Calculations on Sc at the Zr position in ZrGe$_2$O$_6$ in C2/c, No. 15 (1 in 4) with r2SCAN+D3(BJ) yield a total magnetic moment per cell of 1 μ_B and a largest local spin magnetic moment μ$_{spin}$ of 0.414 μ_B.
With HISS, we obtain for the (100) facet of Rh2O3(II)-type Ga$_2$O$_3$ (14.7 Å film) a calculated band gap E$_g$ of 5.11 eV. When bulk Ga2O3 (β, C2/m) is measured, the optical gap is 4.7 eV (single crystal, (100) face, UV transmission).
Calculations on Te at the vanadium position in scheelite-type ScVO$_4$ (1 in 4) with SCAN+rVV10 (remark: doubtful: it includes the strain energy of another functional's geometry) yield a substitution energy E$_{sub}$ of 6.31 eV.
Calculations on Re at the Pt position (10-fold site) in Pt$_3$Ge$_2$ in Cmcm, No. 63 (8.33% Re) with LDA yield an electronic density of states near the Fermi level (within about 0.4 eV) of 0.437 states/eV per atom.
With PBEsol, we obtain for In$_2$MnZr$_2$Se$_6$ in C2/m, No. 12 a largest local spin magnetic moment μ$_{spin}$ of 4.085 μ_B.
With PBEsol, we obtain for Hf3TiRu2 in Amm2 an electronic density of states near the Fermi level (within about 0.4 eV) of 0.968 states/eV per atom and an excess enthalpy over a mechanical mixture of I4/mmm Hf$_2$Ru and I4/mmm Ti$_2$Ru of 21.64 meV per atom.
With BEEF-vdW, we obtain for In$_7$FeSe$_8$ in P3m1, No. 156 (close pair) (remark: doubtful: it includes the strain energy of another functional's geometry) a pair association energy (negative favors association) of -0.057 eV.
Calculations on Pd at the Pt position in Y$_4$PtIn$_3$ in P4/mmm, No. 123 (1 in 4) with PBEsol yield an electronic density of states near the Fermi level (within about 0.4 eV) of 0.635 states/eV per atom.
Calculations on Cr$_3$GaTiSe$_8$ in R3m, No. 160 with r²SCAN yield a largest local spin magnetic moment μ$_{spin}$ of 2.986 μ_B.
With HISS, we obtain for ZnSnPSb in Cc a calculated direct band gap of 1.208 eV.
With PBEsol, we obtain for the (11-20) facet of SrNiAl$_2$ in R-3m, No. 166 (6.3 Å film) a surface energy γ of 1.19 J/m^2.
Calculations on a neutral Ni-on-Y antisite defect in YNiCuZn in R3m, No. 160 (32-atom cell) with r²SCAN yield an electronic density of states near the Fermi level (within about 0.4 eV) of 0.559 states/eV per atom.
Calculations on the (100) facet of Ni$_2$HfGe$_2$ in P4/nmm, No. 129 (3.8 Å film) with r²SCAN yield a surface energy γ of 1.41 J/m^2.
With HSE06, we obtain for the (0001) surface of Pt3Pd in P63/mmc (4.6 Å film) a calculated band gap E$_g$ of 0.00 eV.
With LDA, we obtain for P substituting for S (next to 2 Mo and 1 V) in V2TiMoS8 in Pmm2 (6.25% P) an electronic density of states near the Fermi level (within about 0.4 eV) of 0.621 states/eV per atom, a spin polarization near E$_F$ of 5.79 %, a total magnetic moment per cell of 1.519 μ_B and a largest local spin magnetic moment μ$_{spin}$ of 0.517 μ_B.
Calculations on ScAsS in P4/nmm, No. 129 with SCAN+rVV10 (remark: doubtful: it includes the strain energy of another functional's geometry) yield an E$_f$ of -1.58 eV per atom.
With HSE06, we obtain for the (100) facet of WFePt$_2$ in I4/mmm, No. 139 (5.7 Å film) a workfunction of 5.01 eV.
Calculations on the (311) facet of Cu3Au-type PdCu$_3$ (4.4 Å film) with HSE06 yield a calculated band gap E$_g$ of 0.00 eV. As measured, bulk PdCu3 (Fm-3m) has a band gap of 0 eV (a metal, no gap).
With r²SCAN, we obtain for Mo substituting for Mg in ilmenite-type MgGeO3 in R-3 (1 in 8) a total magnetic moment per cell of 2.074 μ_B.
With r2SCAN+D4, we obtain for a neutral interstitial Cu atom in BeZnSe$_2$ in Cm, No. 8 (32-atom cell) a calculated width of the largest electronic gap close to E$_F$ of 2.008 eV and a calculated HOMO-LUMO gap of 0.060 eV.
With r²SCAN, we obtain for the (100) facet of YCo$_2$BGe in I4mm, No. 107 (7.4 Å film) a workfunction of 3.69 eV.
With r2SCAN+D3(BJ)-ATM, we obtain for the (001) surface of RhPt2Bi4 in C2/m (18.2 Å film) a workfunction of 4.26 eV.
Calculations on V2NiCu in P4/mmm with LDA (remark: doubtful: it includes the strain energy of another functional's geometry) yield an E$_f$ of -0.04 eV per atom.
Calculations on Ag4C4N4TeS3 in Pm with PBEsol yield an E$_f$ of 0.31 eV per atom.